r2SCAN+rVV10 gives the reaction [C5H7O2]* + MoF6 → F* + [C5H7O2]MoF5* at a full inhibitor layer of acetylacetone (enol) (bound by Hacac → C5H7O2* + H*; 0.7 per nm²) on amorphous SiO2 surface bearing 4.1 OH groups per nm² (1.45 nm² cell) (remark: an unconfirmed saddle; one patch of a glass that a learned potential made; the slab has a lower form) a Bader charge of the reacting Si atom at the transition state of 3.37 e, a Bader charge of the reacting O atom at the transition state of -1.16 e, a Bader charge of the reacting Mo atom at the transition state of 3.14 e and a Bader charge of the reacting F atom at the transition state of -0.82 e.

HSE06 on r2SCAN geometries predicts that a Ga atom (bonded to 4 O at 1.82 to 1.84 Å) in amorphous indium gallium zinc oxide with an atomic ratio of In:Ga:Zn = 1:3:2 (defect-free, quenched sample 5) (remark: such values missed their lab check; a learned potential made the glass) has a quadrupole coupling C_Q of ⁷¹Ga of 6.4 MHz.